Simulation summary

Ti2NbTaSi8 (space group Pmm2); PET-OMat-S (machine-learned potential); atomic volume 14.7 A^3/atom